tetragonal Hf0.5Zr0.5O2:Ce (P42/nmc, Ce at 12.5% of cations), Hf14Zr14Ce4O64 SQS supercell, one configuration, matched to the polar phase's (111) plane at +2% biaxial strain, own lowest-energy orientation by r2SCAN+rVV10 (remark: the tetragonal cell is distorted, and is tetragonal only on average) -> ⟨Z*⟩ of Ce 5.44 e, ⟨Z*⟩ of Hf 5.29 e, ⟨Z*⟩ of Zr 5.42 e, ⟨Z*⟩ of O -2.68 e
amorphous Ta2O5 with 4.7 OH per nm², MoO2Cl2 adsorbed on a full inhibitor layer of (dimethylamino)trimethylsilane (bound by SiMe3(NMe2) + H* → SiC3H9* + C2H7N; 3.9 per nm²), 1.27 nm² cell by r2SCAN+rVV10 (remark: not checked against measurements; one patch of a glass that a learned potential made; the slab has a lower form) -> E_ads of the molecule (negative = bound) -0.40 eV
gas-phase dissociation GeMe3(NEt2) → GeMe2(NEt2) + CH3 by ωB97M-V//ωB97X-D3(BJ) (remark: not checked against measurements) -> bond dissociation energy at 0 K 3.29 eV
shorted metal-ferroelectric-metal structure of Pca2_1 Hf0.5Zr0.5O2(111) with Ru(0001) as top and bottom electrodes, 6 cation planes thick, ordered alloy, hcp Ru strained to fit the film, abrupt single-domain model, polarization counted from cubic fluorite, polarized from bottom to top, with one added O atom in the top electrode, one per 45 Å², neutral cell by PBEsol with a finer k-mesh on r2SCAN+rVV10 geometries (remark: not checked against measurements) -> formation energy of the added O (relative to O2 at 0 K, uncorrected) 0.08 eV
copper dialuminide (CuAl2) (No. 140), pair of substitutional molybdenum (replacing aluminum) and interstitial oxygen atoms, θ phase structure, 96-site supercell, 3.68 Å apart, sharing 1 host neighbour, O beside 4 Al by RPBE on rescaled r2SCAN geometries (remark: not checked against measurements; the interaction reaches far, so further shells and periodic images may matter) -> pair binding energy (positive when binding is favorable) 0.218 eV
CF adsorption on Si(100)-2×1 with a single H on each atom of every dimer, coverage 0.85 per nm², reacted: its C on 2 Si, inserted into a surface bond, and in the surface 1 Si-Si bond opened by r2SCAN+rVV10 -> net Bader charge on the adsorbate's original atoms -1.51 e, adsorbate-induced shift of the vacuum level 0.21 eV, adsorbate spin magnetic moment from Hirshfeld partitioning (absolute value) 0.65 μ_B
titanium mononitride (TiN) (No. 225), under uniaxial strain perpendicular to (111), in-plane lattice parameters fixed by r2SCAN meta-GGA (remark: past the first instability in r2SCAN) -> interatomic distance of the most elongated Ti-N neighbor pair at 15% strain in tension 2.227 Å, interatomic distance of the most elongated Ti-N neighbor pair at 18% strain in tension 2.250 Å, interatomic distance of the most elongated Ti-N neighbor pair at 21% strain in tension 2.273 Å, interatomic distance of the most elongated Ti-N neighbor pair at 24% strain in tension 2.297 Å, interatomic distance of the most elongated Ti-N neighbor pair at 27% strain in tension 2.322 Å, interatomic distance of the most elongated Ti-N neighbor pair at 30% strain in tension 2.346 Å
TaN (P-6m2), free-standing 2.16 nm thick (0001) film, 15 atomic layers, both faces Ta-terminated by PBEsol on rescaled r2SCAN geometries (remark: functionals differ widely on its moments) -> N(EF) 0.208 states/(eV atom)
cleavage of chlorine from surface-bound SiCl3N(CH3)2, with SiCl2N(CH3)2 and Cl both staying adsorbed, on TaSi2(10-12) terminated by silicon by rev-vdW-DF2 (remark: not checked against measurements) -> reaction energy at infinite separation of the adsorbed species -1.43 eV
Mg at the metal/ceramic-type coincidence boundary joining Cu(111) to the Si-terminated (111) face of 3C-SiC, area per solute 0.72 nm², supercell with 13:9 surface cells, rotation angle 13.9°, in-plane strains in SiC of -1.4% and -1.4% by RPBE (remark: the same calculation in r2SCAN missed its lab check; an idealized interface, with no sites tried inside the SiC; the conductor would break within itself first) -> ΔW_sep per solute atom (Rice-Wang), solute on the Cu fracture surface, negative for embrittlement -0.10 eV
polar orthorhombic (Pca21) HfO2 with Ce on 6.25% of the cation sites, with the dopants filling adjacent cation planes in turn, normal to the polar phase's c axis, stress-free, Hf30Ce2O64 cell, single domain, axis 1 the long one and 3 along the polarization as counted from fluorite by r2SCAN+rVV10 (remark: not checked against measurements) -> e33 -1.54 C/m2, e31 -1.59 C/m2, e32 -1.52 C/m2, e15 -0.20 C/m2, e24 0.63 C/m2
the reaction CH3CCH* → CH3CC* + H* on Mo(321) by RPBE//rev-vdW-DF2 (remark: not checked against measurements) -> reaction energy at infinite separation of the adsorbed species -0.18 eV